First-principles data

When the a-Al$_{0.5}$Ga$_{0.5}$O$_{1.29}$N$_{0.14}$–Si interface is calculated with r2SCAN (remark: a learned potential made the glass; this method failed its lab check), the density of the dielectric is 3.990 g/cm^3 and the optical permittivity of the dielectric is 3.156.
When the a-Hf$_{0.9}$Zr$_{0.1}$O$_2$–4H-SiC interface is calculated with r2SCAN (remark: a learned potential made the glass), the density of the dielectric is 8.398 g/cm^3 and the optical permittivity of the dielectric is 4.052.
We ran r2SCAN on the a-Ga$_{0.6}$Ti$_{0.4}$O$_{1.03}$N$_{0.44}$–GaN interface (remark: a learned potential made the glass) and found that its density of the dielectric is 4.525 g/cm^3 and its optical permittivity of the dielectric is 4.851.
When the a-Hf$_2$Sc$_2$O$_7$–ML WSe$_2$ interface is calculated with r2SCAN (remark: a learned potential made the glass; this method failed its lab check), the density of the dielectric is 6.481 g/cm^3 and the optical permittivity of the dielectric is 4.061.
We ran r2SCAN on amorphous La2Si2O7 on monolayer WSe2 (remark: a learned potential made the glass; this method failed its lab check) and found that its density of the dielectric is 4.480 g/cm^3 and its optical permittivity of the dielectric is 3.163.
When amorphous Ga0.6Ta0.4O1.9 on monolayer MoSe2 is calculated with r2SCAN (remark: a learned potential made the glass; this method failed its lab check), the density of the dielectric is 5.780 g/cm^3 and the optical permittivity of the dielectric is 3.450.
When the a-Hf$_2$La$_2$O$_7$–GaAs interface is calculated with r2SCAN (remark: a learned potential made the glass; this method failed its lab check), the density of the dielectric is 7.391 g/cm^3 and the optical permittivity of the dielectric is 4.081.
When the a-Ho$_{0.9}$Zr$_{0.1}$O$_{1.13}$N$_{0.28}$–GaN interface is calculated with r2SCAN (remark: a learned potential made the glass), the density of the dielectric is 8.171 g/cm^3 and the optical permittivity of the dielectric is 4.327.
We ran r2SCAN on amorphous Mg0.8Hf0.2O0.87N0.22 on Ge (remark: a learned potential made the glass; this method failed its lab check) and found that its density of the dielectric is 4.730 g/cm^3 and its optical permittivity of the dielectric is 3.634.
When the a-Ge$_{0.9}$Ca$_{0.1}$O$_{1.9}$–Si$_3$Ge interface is calculated with r2SCAN (remark: a learned potential made the glass; this method failed its lab check), the density of the dielectric is 3.600 g/cm^3 and the optical permittivity of the dielectric is 2.633.
When the a-Pr$_2$Zr$_2$O$_7$–4H-SiC interface is calculated with r2SCAN (remark: a learned potential made the glass), the density of the dielectric is 5.967 g/cm^3 and the optical permittivity of the dielectric is 4.306.
When the a-Hf$_{0.8}$Ti$_{0.2}$O$_2$–4H-SiC interface is calculated with r2SCAN (remark: a learned potential made the glass), the density of the dielectric is 7.805 g/cm^3 and the optical permittivity of the dielectric is 4.188.